Calculated properties

HSE06-D3(BJ)//r2SCAN+rVV10 with a CCSD(T) cluster correction gives the reaction O-SiCl3* + N2H4 → O-SiCl2(NHNH2)* + HCl (co-reactant's ligand exchange; following O-H* + SiCl4 → O-SiCl3* + HCl; the grafted Si is bonded to one O of the surface) on low-cristobalite SiO2(101) carrying 4.9 single (Q³) SiOH groups per 100 Å² (in-plane supercell area of 1.63 nm²) (remark: not checked against measurements) an E_ads before reaction (negative = bound) of -0.99 eV, an overall reaction energy ΔE (isolated reactants → isolated products) of 0.02 eV, a reaction energy from isolated reactants to adsorbed products (before desorption) of -0.35 eV and an energy of desorption of the volatile reaction product of 0.37 eV.

RPBE//r2SCAN+rVV10 gives the reaction Si(SiH3)4(g) → Si(SiH3)3* + SiH3* (dissociative adsorption; Si(SiH3)3 goes to the Ge adatom and SiH3 to the Ge rest atom) at an adatom and the nearest rest atom (bare Ge and bare Ge) on clean Ge(111)-(2×2) with adatoms (A = 1.66 nm² per surface cell) (remark: not checked against measurements) a reactant adsorption energy (negative if bound) of 0.38 eV and a product energy referenced to the separated reactants of -0.46 eV.